Computed values

Within HSE06 on HSE06+D3(BJ) geometries, an O atom (bonded to 1 H at 0.96 Å and 3 Hf at 2.17 to 2.61 Å; 1.3 Å into the amorphous HfO2 from the interface) in a stack of a-HfO2/ML-MoS2 (remark: one small model of the interface) is found to have a q_IAO(O) in the ground state of -0.79 e. Within r²SCAN, an O atom (bonded to 1 In, 1 Ga and 2 Zn; 3.71 Å from the defect) at interstitial H (charge +1; as a hydroxyl; nearest metals Zn at 2.4 Å, Zn at 2.5 Å, Zn at 2.7 Å, Ga at 2.9 Å and In at 2.9 Å) in amorphous In-Ga-Zn-O (In:Ga:Zn = 1:3:6) (remark: not checked against measurements; a learned potential made the glass; without the cell's charged background, about 0.2 eV higher per unit of positive charge; with the core hole its sign may differ) is found to have an initial-state ΔBE(O 1s) vs. the O mean in the defect-free film of 0.29 eV and a ΔEB(O 1s, initial state) with respect to the same site in the defect-free cell of 0.27 eV. Within LDA, perovskite-structured BaZrO3 (biaxially strained (111) film, ε = +2%, space group R-3c, pseudo-cubic frame with a ≤ b ≤ c) (remark: the same calculation in PBEsol on the r2SCAN+rVV10 structure missed its lab check) is found to have a high-frequency dielectric constant along a of 4.94, a high-frequency dielectric constant along b of 4.94 and a high-frequency dielectric constant along c of 4.94. the gas-phase reaction e + GeCl(OH)3 → OH⁺ + GeCl(OH)2 + 2e was studied in PBE0-D3(BJ)//ωB97X-D3(BJ) (remark: not checked against measurements), where its reaction threshold energy from thermochemistry at 0 K equals 17.12 eV. The (111) surface of titanium monosilicide (TiSi) in Pnma (outer planes as cut: Ti/Si/Ti/Ti at depths of 0.0/0.1/0.4/0.7 Å, axes: 6.5 × 3.6 × 5.0 Å) was studied in optB88-vdW//rev-vdW-DF2 (remark: not checked against measurements), where its work function φ equals 4.1 eV. Within rev-vdW-DF2, a 6-atom Sb cluster on monolayer WS2 (unreacted with the surface) (remark: the same calculation in r2SCAN+rVV10 missed its lab check; the flat form isn't level) is found to have an energy of the heaped or upright form less the flat-lying form of -1.65 eV. Within PBEsol ΔSCF on r2SCAN geometries, Hf-site Na in monoclinic hafnium oxide in P2_1/c (charge -3, atom: Hf with 7 O at 1.97 to 2.32 Å, 3.2 Å from the defect) (remark: such values missed their lab check, which had only other elements; the frozen core may make Hf's shifts 10 to 20% too large) is found to have a Hf 4f binding energy shift with respect to the pristine bulk of -0.87 eV. the reaction Mo(C2H5)F* → MoF* + C2H5* on Mo(110) was studied in optB88-vdW//rev-vdW-DF2 (remark: the same calculation in rev-vdW-DF2 missed its lab check), where its activation energy (Ea) relative to the adsorbed reactant state equals 0.60 eV. Within r2SCAN+rVV10, a single Ru adatom on Pt_1ML/Ru(0001) (pseudomorphic) (remark: not checked against measurements; the added element's arrangement is assumed) is found to have an adatom migration barrier for hopping in the most favourable direction of 0.121 eV. Within r²SCAN, a regular In-O bond near the interface of amorphous HfO2 on amorphous InGaZn4O7 (0.7 Å into the amorphous InGaZn4O7 from interface 2, total charge 0, reaction: among the atoms of In-O + HF, a step that breaks Ga-F, Zn-O, Zn-O, Zn-O, O-Hf, Hf-O, Hf-O and O-H and forms Zn-F, Zn-O, Zn-O, O-Hf, O-Hf, Hf-O, Hf-O and O-H) (remark: one path at one site in one model; a more direct path may be much lower; an end point may not be fully relaxed; may include a change elsewhere in the stack; more than one step, with one saddle converged; not checked against measurements) is found to have a barrier for the forward reaction of 1.11 eV and an Ea,rev of 0.95 eV. rock salt GaN with Zr on 18.8% of the cation sites and compensating vacancies on 6.25% of the cation sites (stress-free, one quasi-random Ga36Zr9N48 cell) was studied in r2SCAN+rVV10, where its effective number of nearest neighbors of Ga equals 5.3, its average first-shell bond length of Ga equals 2.090 Å, its effective number of nearest neighbors of Zr equals 5.7, its average first-shell bond length of Zr equals 2.186 Å, its effective number of nearest neighbors of N equals 5.1 and its average first-shell bond length of N equals 2.114 Å. Dy-site W in cubic dysprosium oxide (Wyckoff 8a site, 6-fold coordinated by O, mean neighbour distance 2.28 Å) was studied in HSE06, where its maximum stable charge state, q_max equals 3 e and its lowest stable charge state q equals 0.00 e. Ge–F bond cleavage in Ge(OH)3-F by HCl in aqueous solution (associative route in 1 M pre-associated etchant with 3 extra explicit solvent waters) was studied in r2SCAN-D4/SMD//B3LYP-D4 (remark: this method missed its lab check; the change with temperature is unreliable), where its decadic logarithm of the Eyring–Polanyi rate per bond in s⁻¹ at 80 °C with the pre-formed etchant complex at 1 mol dm⁻³ equals 7.4. Within DD-RSH-CAM, Sb-site Sn in gallium antimonide (GaSb) (remark: this method missed its lab check) is found to have a maximum stable charge state, q_max of 0.00 e and a lowest stable charge state q of -1 e. The etch step (*N)2(*NH)SiF + HF(g) + H2O(g) → (*N)(*NH)SiF2 + *NH + H2O(g) (HF breaking the Si-N back bond (to *N), with H2O as the proton's relay) on amorphous Si3N4 with 4.3 NH2 and 4.3 NH per nm² (at the Si that starts bonded to F at 1.61, N at 1.70, N at 1.78 and N at 1.82 Å, whose 1.78 Å bond breaks, 1.16 nm² cell) was studied in HSE06-D3(BJ)//r2SCAN+rVV10 (remark: its edge-sharing tetrahedra may be unusually reactive; one patch of a glass that a learned potential made; one site of one small amorphous model; the surface is metastable, as it has a lower form), where its theoretical thin-slab band gap including surface states after the reaction step and removal of any gaseous product equals 4.55 eV, its vacuum-referenced energy of the slab's highest occupied state after reaction and desorption of any volatile product equals -5.39 eV and its bottom of the slab's unoccupied states relative to vacuum at the end of the step, with any evolved gas removed equals -0.85 eV. ilmenite-type PbSnO3 (stress-free) was studied in LDA (remark: not checked against measurements; the ilmenite-type cell's phonons weren't tested), where its energy relative to perovskite equals -46.9 meV per formula unit.